* SiHCl2 adsorbed on the mixed cobalt/silicon-terminated (100) face of CoSi already covered with 3.4 CO species per square nanometer, 1.17 nm² cell: r2SCAN+rVV10//rev-vdW-DF2 (remark: the same calculation in rev-vdW-DF2 missed its lab check on clean surfaces; the slab's lower magnetic state isn't used) formation energy (gas-phase references: HCl, SiH4, H2) -3.40 eV, coverage-induced change in adsorption energy from the clean surface (positive if weaker) 0.01 eV
* interstitial O near the SiO2/Al0.25Ga0.75N interfaces on both polar faces, 0.5 Å into the amorphous SiO2 from interface 2, the N face, (000-1), of Al0.25Ga0.75N against SiO2, bonded to 1 Ga + 1 Si at charge +2, bonded to 1 Ga + 1 Si at charge -2, Fermi level at the VBM of Al0.25Ga0.75N, against O2 molecules: DFT (r2SCAN) (remark: one site in one model; the defect moves or rebonds away from this site; not checked against measurements) ΔH_f (q = +1) -0.52 eV, ΔH_f (q = 0) -0.08 eV
* CH2OH adsorbed on Mo(110) precovered with 2.3 (EtCp) per nm², 1.75 nm² cell: RPBE//rev-vdW-DF2 (remark: the same calculation in rev-vdW-DF2 missed its lab check on clean surfaces) formation energy (gas-phase references: CH4, H2O, H2) 2.08 eV
* CH2* on Ir(111) with C5H5 preadsorbed at 1.9 nm⁻², 1.61 nm² cell: r2SCAN+rVV10//rev-vdW-DF2 (remark: the same calculation in rev-vdW-DF2 missed its lab check on clean surfaces; an adsorbed state may be short-lived; the layer has a lower arrangement that the search missed) formation energy (reference species: CH4(g), H2(g)) 0.73 eV